Simulation summary

Task: estimate the TASK result for an N vacancy near the interface of SiO2 on GaN(1-100) (1.7 Å into the GaN from interface 1, at a site bonded to 4 Ga) (remark: one site in one model; one charge is only metastable; the defect moves or rebonds away from this site; includes a wider rearrangement of the stack; its rebonding leaves an atom further out short of a bond; the same calculation in HSE06 missed its lab check).
Answer: transition level above valence band of GaN (+3/+2) -0.53 eV

Q: What does r2SCAN meta-GGA give for interstitial O near the interface of Al2O3 on GaN(0001) (3.8 Å into the amorphous Al2O3 from interface 1, the Ga face, (0001), of GaN against Al2O3, bonded to 2 Al + 1 Ga at charge 0, bonded to 2 Al + 1 Ga at charge -2) (remark: one site in one model; a metastable level in HSE06; the defect moves or rebonds away from this site; the same calculation in HSE06 missed its lab check)?
A: The transition level above valence band of GaN (0/-1) is 0.53 eV.